crystal & system & method & remark & F-F distance at the transition state, a bond that the reaction breaks [angstrom] & lower bound on ν‡, the imaginary frequency at the saddle point [1/cm] \\
\hline
Si0.5Ge0.5(100)-(2×1), with one F on each dimer atom & etch step F2(g) → F (on a further Ge) + F (on a further Si), with the surface's Ge-Si parted (the first reaction of F2 near the Si-Ge back bond of (*Ge)SiF3; once the site has reacted with 2 F2), near the site: one Ge atom starts bonded to Si at 2.36, Ge at 2.43, Ge at 2.44, Ge at 2.45 Å, 1.22 nm² cell & r2SCAN+rVV10 & one random arrangement of the alloy; the saddle may be that of another motion & 1.40 & 48 \\